DFT results

- [Fe(CH3N5)(OH)(H2O)4]²⁺ complex in water, octahedral, sextet, ligand bound by 1 ring N, protonated at ring N; ligand, in any protonation state: 5-aminotetrazolate: B3LYP-D4/C-PCM with 12 explicit outer waters mean bond length from Fe to the ligand's ring N 2.145 Å, mean bond length from Fe to hydroxide 1.884 Å, mean bond length from Fe to water 2.087 Å, number of hydrogen bonds donated to the outer waters 9, number of hydrogen bonds accepted from the outer waters 3
- [Fe(C2H3N3)(OH)(H2O)4]²⁺ complex in water, octahedral, sextet, ligand bound by 1 ring N, protonated at ring N; ligand, in any protonation state: 1,2,3-triazole: B3LYP-D4/C-PCM with 12 explicit outer waters mean bond length from Fe to the ligand's ring N 2.151 Å, mean bond length from Fe to hydroxide 1.853 Å, mean bond length from Fe to water 2.105 Å, number of hydrogen bonds donated to the outer waters 9, number of hydrogen bonds accepted from the outer waters 3